{"compound": "cubic SnNi2Li", "space_group": "Fm-3m", "method": "RPBE", "remark": "not checked against measurements; the lattice has imaginary phonons at 295 K in one or more functionals", "AFS (sum of spin-up and spin-down) [Å⁻²]": 40.2, "vF (Fermi-surface average) [×10⁵ m/s]": 5.83, "g(EF), electronic density of states per atom at the Fermi level [states/(eV atom)]": 0.633}
{"compound": "Heusler Ga2IrLi", "method": "DFT (r2SCAN)", "remark": "not checked against measurements", "AFS (sum of spin-up and spin-down) [Å⁻²]": 36.9, "vF (Fermi-surface average) [×10⁵ m/s]": 9.60, "g(EF), electronic density of states per atom at the Fermi level [states/(eV atom)]": 0.355}
{"compound": "Cu3Au-type Ir3Zr", "method": "DFT-PBEsol", "remark": "not checked against measurements", "AFS (sum of spin-up and spin-down) [Å⁻²]": 39.1, "vF (Fermi-surface average) [×10⁵ m/s]": 6.26, "g(EF), electronic density of states per atom at the Fermi level [states/(eV atom)]": 0.747}
{"compound": "D019 YAl3", "space_group": "P63/mmc", "method": "RPBE", "remark": "not checked against measurements", "AFS (sum of spin-up and spin-down) [Å⁻²]": 16.9, "vF (Fermi-surface average) [×10⁵ m/s]": 6.63, "g(EF), electronic density of states per atom at the Fermi level [states/(eV atom)]": 0.350}
{"compound": "L12 Pd3Sc", "space_group": "Pm-3m", "method": "DFT (r2SCAN)", "remark": "not checked against measurements", "AFS (sum of spin-up and spin-down) [Å⁻²]": 25.6, "vF (Fermi-surface average) [×10⁵ m/s]": 5.86, "g(EF), electronic density of states per atom at the Fermi level [states/(eV atom)]": 0.617}
{"compound": "YNi4Si", "space_group": "Cmmm", "system": "with the a axis shorter than b", "method": "LAK", "remark": "not checked against measurements", "AFS (sum of spin-up and spin-down) [Å⁻²]": 27.0, "vF (Fermi-surface average) [×10⁵ m/s]": 4.41, "g(EF), electronic density of states per atom at the Fermi level [states/(eV atom)]": 0.586}
{"compound": "hexagonal pentatitanium trisilicide", "method": "DFT-PBEsol", "remark": "not checked against measurements", "AFS (sum of spin-up and spin-down) [Å⁻²]": 14.2, "vF (Fermi-surface average) [×10⁵ m/s]": 2.78, "g(EF), electronic density of states per atom at the Fermi level [states/(eV atom)]": 0.501}
{"compound": "hexagonal Re3N", "space_group": "P-6m2", "method": "r2SCAN + spin-orbit coupling", "remark": "not checked against measurements", "AFS (sum of spin-up and spin-down) [Å⁻²]": 35.4, "vF (Fermi-surface average) [×10⁵ m/s]": 6.49, "g(EF), electronic density of states per atom at the Fermi level [states/(eV atom)]": 0.434}